[rev-vdW-DF2] hydroxylated m-ZrO2(-111) surface at a bridging OH coverage of 4.5 nm⁻², band of the O-H stretch of OH bonded to two Zr (5 modes per cell) at the reacting site before the step O-H* + HfCl4 → O-HfCl3* + HCl, 1.3 nm² supercell: average interatomic distance in the bonds that stretch = 0.975 Å
[LDA on r²SCAN+rVV10 geometries] slab model of the monoclinic Hf0.5Zr0.5O2 (001) surface (P21/c, free-standing, 2 cation layers), alternating Hf/Zr atomic layers, clean surfaces (remark: not checked against measurements; it may have no barrier to the lower form; only metastable): γ_surf (mean of both faces) = 2.07 J/m², excess energy over the monoclinic bulk crystal (space group P21/c) = 1720.7 meV per cation, absolute value of the vacuum-level discontinuity across the film = 0.12 eV